Q: What does DFT-PBEsol give for AgAl₄Ba₂Mg (C2/m)?
A: The K_0 is 39 GPa.

Q: What does BLYP give for Cu₁₅In₄ (P4/mmm) (remark: doubtful: it includes the strain energy of another functional's geometry)?
A: The E_f is 0.17 eV atom⁻¹.

Q: What does PBEsol+U give for a Sb atom occupying a Ni lattice site (Sb_{Ni}) in spinel GeNi₂O₄ (site fraction 1/8) (remark: doubtful: the moment doesn't fit the electron count, so bands are partly filled on this k-mesh)?
A: The cell spin magnetic moment is 13.34 Bohr magnetons and the largest atomic spin magnetic moment is 1.722 Bohr magnetons.

Q: What does SG4 give for N₅Ti₃Zr₂(010) (Immm) (film 8.8 angstroms in thickness)?
A: The vacuum work function is 2.40 eV.